NbW2Mo in Fm-3m, (110) surface, 6.7 Å film by GGA-PBEsol => electron work function 4.8 eV
(10-10)-oriented HfNi3Zn2 surface in P-3m1, #164, 7.2 Å film by HSE => electron work function 3.9 eV